{"compound": "Mg2PtAuSnSb", "space_group": "R3m", "method": "r2SCAN+rVV10", "minimum plasma energy over polarizations [eV]": 5.87, "middle principal plasma frequency normalised by the highest": 1, "flat-surface solar absorptance [%]": 37, "daylight transmittance at a film thickness of 10 nm [%]": 70, "plasmonic FOM (−Re ε/Im ε) at 633 nm": 1.20, "power reflection coefficient at 633 nm [%]": 59}
{"compound": "orthorhombic NbO6Ta2Y", "space_group": "Ama2", "method": "r2SCAN", "aa component of the lattice thermal conductivity tensor at 300 K (BTE with r2SCAN force constants) [W/mK]": 9.08, "lattice thermal conductivity along the b axis at 300 K (BTE, r2SCAN) [W/mK]": 28.76, "κ_L,c(300 K) from DFT (r2SCAN) + phonon BTE [W/mK]": 29.34, "r2SCAN BTE mean free path Λ_50 at 50% thermal conductivity accumulation at 300 K [nm]": 83.6, "average lattice thermal conductivity κ_L at 300 K without isotope scattering (Boltzmann transport equation, r2SCAN) [W/mK]": 22.42, "four-phonon contribution to the total scattering rate of heat-carrying phonons at 300 K (BTE, r2SCAN) [%]": 3.2}
{"compound": "cubic AuCa", "space_group": "Pm-3m", "method": "r2SCAN", "middle principal plasma frequency normalised by the highest": 1, "flat-surface solar absorptance [%]": 30, "daylight transmittance at a film thickness of 10 nm [%]": 57, "plasmonic FOM (−Re ε/Im ε) at 633 nm": 1.06, "power reflection coefficient at 633 nm [%]": 59, "reflectance difference between polarizations at 633 nm [points]": 0}
{"compound": "double perovskite Bi2MnNiO6", "space_group": "P2_1/c", "method": "r2SCAN+U", "ΔE_f [eV per atom]": -1.50}
{"compound": "tetragonal Al2BeSe4 (121)", "space_group": "I-4", "method": "r2SCAN+rVV10", "surface energy per unit area [J m-2]": 0.77}
{"compound": "orthorhombic Mg5Pd5Sb (001)", "space_group": "Pmm2", "method": "r2SCAN+rVV10", "surface energy per unit area [J m-2]": 1.13}
{"compound": "Re2RuOs", "space_group": "P-6m2", "method": "r2SCAN", "mean atomic volume [Å³ per atom]": 14.2}
{"compound": "tetragonal BBiCd2F4", "space_group": "I-4", "method": "r2SCAN", "r2SCAN-calculated ε_inf": 4.76}
{"compound": "cubic CoScTe (110)", "space_group": "F-43m", "system": "no spin", "method": "r2SCAN", "ionization potential (IP) [eV]": 3.56}
{"compound": "monoclinic AsCuSeTe", "space_group": "P2_1/c", "system": "temperature: 600, bands: hse06, carriers: holes, doping: 19", "method": "perturbation theory (r2SCAN)", "optical dielectric constant (AMSET input)": 13.0}
{"compound": "FrH", "space_group": "Fm-3m", "method": "DD-r2SCANH with spin-orbit coupling", "theoretical energy gap [eV]": 4.01}
{"compound": "triclinic Al18Ca3CrO48SiY9", "space_group": "P1", "method": "r2SCAN+U", "density ρ [g cm⁻³]": 4.32, "ΔE vs. competing phases [meV atom⁻¹]": 21}
{"compound": "tetragonal Bi3In5", "space_group": "I4/mcm", "method": "G0W0@r2SCAN", "τ_e at 2 eV (G₀W₀) [fs]": 11.3, "G₀W₀ IMFP for 2 eV electrons [nm]": 7.6, "G₀W₀ IMFP for 5 eV electrons [nm]": 1.5, "G0W0 hole lifetime at 2 eV [fs]": 5.4, "hole IMFP at 2 eV (G0W0) [nm]": 3.7}
{"compound": "orthorhombic InPt3Sb2Y3 (112)", "space_group": "Imm2", "method": "r2SCAN", "surface energy per unit area [J m-2]": 1.22}
{"compound": "monoclinic AsCa2LiS4Y2", "space_group": "C2/m", "method": "r2SCAN+rVV10", "G-modulus [GPa]": 42, "tensile modulus [GPa]": 102}
{"compound": "triclinic KO8Re2Tl (2-11)", "space_group": "P-1", "method": "r2SCAN", "surface energy per unit area [J m-2]": 0.18}
{"compound": "triclinic As8Cd4Ge2SiSn", "space_group": "P1", "method": "r2SCAN+rVV10", "bulk elastic modulus [GPa]": 64}
{"compound": "monoclinic BaO7PbV2", "space_group": "P2_1/c", "method": "r2SCAN+rVV10", "orientation-averaged dn/dp [10⁻³ per GPa]": 15.05, "maximum stress-optic constant C [per TPa]": 14.57, "maximum acousto-optical figure of merit n⁶p²/(ρv³) for longitudinal sound waves [10⁻¹⁵ s³/kg]": 12.81, "max. Brillouin FOM (n⁷p²/ρv) [10⁻⁹ m² s/kg]": 400}
{"compound": "hexagonal S3Y2", "space_group": "P6_3/m", "measured": "S3Y2 (monoclinic, P21/m): band gap 2.58 eV", "method": "HSE06", "theoretical minimum direct energy gap [eV]": 2.66}
{"compound": "monoclinic I3NbTe (010)", "space_group": "P2/c", "method": "r2SCAN+rVV10", "surface energy per unit area [J m-2]": 0.14}
{"compound": "orthorhombic Mo5N8Ta6W", "space_group": "Pmm2", "method": "r2SCAN", "ΔE_f [eV per atom]": -0.85}
{"compound": "Ba6SrZr(BO3)6", "space_group": "R-3", "method": "r2SCAN", "net spin moment [Bohr magnetons per atom]": 0.00}
{"compound": "tetragonal MgSb2Sn", "space_group": "I-42d", "system": "carriers: electrons", "method": "PBEsol, with the gap widened to HSE06's", "ε_∞ (scissor-corrected to the HSE06 gap)": 11.2, "ε_static (E_g widened to the HSE06 value)": 12.9}
{"compound": "rhombohedral CuIrLiRhSn2Zr2", "space_group": "R3m", "system": "temperature: 300", "method": "r2SCAN+rVV10", "LTC in the direction of easiest heat flow at 300 K from the phonon Boltzmann equation at the r2SCAN level [W/mK]": 1.29, "average lattice thermal conductivity κ_L at 300 K without isotope scattering (Boltzmann transport equation, r2SCAN) [W/mK]": 1.28, "four-phonon contribution to the total scattering rate of heat-carrying phonons at 300 K (BTE, r2SCAN) [%]": 26.0, "r2SCAN BTE mean free path Λ_50 at 50% thermal conductivity accumulation at 300 K [nm]": 8.8, "aa component of the lattice thermal conductivity tensor at 300 K (BTE with r2SCAN force constants) [W/mK]": 1.29, "lattice thermal conductivity along the b axis at 300 K (BTE, r2SCAN) [W/mK]": 1.29}
{"compound": "Ag3CuZn4Ge2Si2Te12", "space_group": "P1", "method": "r2SCAN", "mean atomic volume [Å³ per atom]": 30.6}
{"compound": "tetragonal CrO6TeZn", "space_group": "P4_2nm", "system": "temperature: 300", "method": "r2SCAN+U", "remark": "without scattering by spins", "largest principal value of the r2SCAN+U BTE lattice thermal conductivity tensor at 300 K [W/mK]": 8.69, "average lattice thermal conductivity of the isotopically pure crystal at 300 K (BTE, r2SCAN+U) [W/mK]": 8.39, "κ_L along a at 300 K (BTE, r2SCAN+U) [W/mK]": 8.69, "b-axis lattice thermal conductivity κ_l at T = 300 K from Boltzmann transport theory at the r²SCAN+U level [W/mK]": 8.69, "κ_ph ∥ c (300 K, BTE, r2SCAN with Hubbard U) [W/mK]": 7.35}
{"compound": "hexagonal AlGaY", "space_group": "P6_3/mmc", "method": "PBEsol", "net spin moment [Bohr magnetons per atom]": 0.00}
{"compound": "cubic Ca4Ir6O19", "space_group": "I23", "method": "r2SCAN", "net spin moment [Bohr magnetons per atom]": 0.00}
{"compound": "trigonal CdGeI2Sb2Te4", "space_group": "P-3m1", "method": "r2SCAN", "net spin moment [Bohr magnetons per atom]": 0.00}
{"compound": "tetragonal Al2As4HgSi", "space_group": "I-42m", "system": "temperature: 300, grain: 50", "method": "HSE06", "HSE06 κ_ph(300 K) along the crystallographic c axis from the Peierls–Boltzmann equation [W/mK]": 8.06, "fraction of bulk lattice thermal conductivity retained at a grain size of 50 nm at 300 K (HSE06) [%]": 37}
{"compound": "Hf4GeN3", "space_group": "P63/mmc", "method": "r2SCAN+rVV10", "bulk elastic modulus [GPa]": 223}
{"compound": "tetragonal AsGa4Sb3 (110)", "space_group": "I-42m", "method": "r2SCAN", "surface energy per unit area [J m-2]": 0.58}